amorphous MoO3 with 4.1 OH per nm² (a model of molybdenum's native oxide), MoCl5 adsorbed on a full inhibitor layer of butanethiol (bound by BuSH + OH* → C4H9S* + H2O; 4.1 per nm²), less one molecule per cell,, 1.46 nm² cell
functional: r2SCAN+rVV10
remark: one patch of a glass that a learned potential made
shortest distance from the molecule's Mo to an inhibitor's S: 2.89 Å
height of the precursor's Mo above the undisturbed layer's top heavy atom: -2.1 Å
net Bader charge of the adsorbed molecule: -0.14 e